Calculated properties

Crystal & Symmetry & Functional & Energy relative to the P41212 structure [meV/atom] \\
\hline
SiO2 & Fd-3m & CHGNet 0.3.0 (machine-learned potential) & 6.37 \\